DFT results

Crystal	Symmetry	Case	Method	Remark	Binding energy of one added H atom [eV]	Volume that one added H atom takes up [Å³]	Change of the cell's net moment with one H atom added [μB]
W2SiB	Cmcm	interstitial H	r2SCAN	-	-1.06	2.7	0.00
LaPd	Cmcm	H_i center	r2SCAN	-	0.57	0.9	0.00
Re4Al3Si5	Pmm2	H_i center	r2SCAN	-	-2.00	4.1	0.00
SmPdCu4	R3m	interstitial H	r2SCAN	4f moments left out	0.10	2.5	0.00
Sc3Mg2Hf2Al13	P4/mmm	H_i center	r2SCAN	-	0.09	-0.8	0.00
VCoB3	Cmcm	H_i center	r2SCAN	-	-1.25	2.4	0.00
CrB-type ZrPt	-	H_i center	r2SCAN	-	0.01	0.1	0.00
LaThAl6	P-6m2	H_i center	r2SCAN	-	-0.12	-0.1	0.00